| formula | symmetry | system | theory | ε⊥ (normal to the (001) plane) [%] |
|---|---|---|---|---|
| RbLaAu4O8 | I-4 | -2.4% biaxial strain in the (001) plane | PBEsol | 1.822 |
| barium zirconium titanium oxide (Ba₃ZrTi₂O₉) | P4mm, tetragonal | +0.75% (001) biaxial strain | PBEsol | -0.803 |